DFT results

gas-phase ligand exchange Ir(MeCp)(chd) + AlCl3 → Ir(chd)Cl + Al(MeCp)Cl2, chd: 1,3-cyclohexadiene / ωB97X-D3(BJ) / 298 K reaction entropy at 1 bar 31.8 J/(mol K) / zero-point energy correction to the reaction enthalpy -0.6 kJ/mol